Computed values

Al6Zr3HfSc2 (No. 5); hybrid DFT (HSE06) (remark: doubtful: it includes the strain energy of another functional's geometry); energy relative to the Imm2 order with 33% unlike pairs: -4.343 meV/atom